r2SCAN+rVV10//rev-vdW-DF2 gives the reaction CH3CH2CH3* → CH3CHCH3* + H* on Si-terminated tetragonal WSi2(112) (remark: not checked against measurements) a Δ<sub>r</sub>E for separately adsorbed species of -1.05 eV.
RPBE//rev-vdW-DF2 predicts that cyclo[CH(SiCl<sub>2</sub>)CHCHCHCH]* decomposition to (Cp)* and SiCl<sub>2</sub>* over Si-terminated TiSi(210) (indexed with b < c < a) (remark: not checked against measurements) has a Δ<sub>r</sub>E for separately adsorbed species of -0.28 eV.
r2SCAN on r2SCAN+rVV10 geometries gives the reaction Si-H + HF → Si-F + H2 of one molecule with one Si-H bond in hydrogenated amorphous silicon carbonitride (SiCN:H) with 39% H (modelled as Si36N22C28H54) (at one 1.5 Å bond picked for a low transition state, with the attacked Si bonded to 1 H, 2 N and 1 C, and the leaving H to 1 Si) (remark: the same calculation in r2SCAN+rVV10 missed its lab check on reaction energies; the glass is a bond-switching model) a ΔE<sub>r</sub> (free gas + empty glass → reacted glass + free gaseous byproduct, < 0 if favorable) of -1.60 eV.
RPBE//rev-vdW-DF2 gives *AlF<sub>3</sub> → *AlF<sub>2</sub> + *F on the Al/Rh-terminated RhAl(110) facet (remark: this method puts whole depositions too far uphill) a Δ<sub>r</sub>E for separately adsorbed species of 0.50 eV.